DFT results

- TiAuGa (F-43m): r2SCAN powder d 9.87 pm/V, largest d with pump and harmonic polarised alike 13.5 pm/V, refractive index 4.725, Miller ratio 0.001 pm/V